1. cubic Pt7Pd [Fm-3m, cubic], (001) in-plane biaxial strain of +2.25%, no out-of-plane cell relaxation: TM density of electronic states g(E) within roughly 0.2 eV on either side of the Fermi level 1.965 states/eV per atom, strain-induced change in total energy 26.03 meV/atom, half-trace of the in-plane stress tensor (compression negative) 11.44 GPa
2. ZrCuGe [P4/nmm]: DFT (LDA) density of electronic states g(E) within roughly 0.2 eV on either side of the Fermi level 0.405 states/eV per atom
3. Mg2PdAl [P4/mmm], -3.6% uniaxial strain along [100], other dimensions held: DFT (LDA) density of electronic states g(E) within roughly 0.2 eV on either side of the Fermi level 0.335 states/eV per atom, ⟨vF⟩ 9.182 10⁵ m/s, strain-induced change in total energy 7.268 meV/atom, stress along the uniaxial loading direction (positive for tension) -3.921 GPa
4. tetragonal Ru2CoPt4Al [P4/mmm, tetragonal]: DFT-PBEsol (remark: not the ground state) density of electronic states g(E) within roughly 0.2 eV on either side of the Fermi level 1.073 states/eV per atom, spin polarization near the Fermi level -14.36 %, Voigt–Reuss–Hill shear modulus 122.9 GPa, Hill Young's modulus EH 319.6 GPa, elastic stiffness coefficient c11 378.4 GPa, elastic stiffness coefficient c12 235.2 GPa